Formula & Space group & Theory & Remark & Mixing energy relative to Cu$_2$ZnSnS$_4$ and Ag$_2$ZnSnS$_4$ in the Pmc21 structure [meV atom⁻¹] \\
\hline
CuAgZnSnS$_4$ & No. 4 & PBEsol+D3 & doubtful: it includes the strain energy of another functional's geometry & -7.972 \\